Task: estimate the r2SCAN meta-GGA result for the hydrogen-containing Σ = 3 (112)[1-10] symmetrical tilt boundary in face-centred cubic Cu (at interstitial sites, 1.6 atoms nm⁻² of solute).
Answer: shortest H-Cu distance 1.73 Å, Bader charge of the H solute -0.27 e and expansion normal to the boundary, relative to the clean one 0.04 Å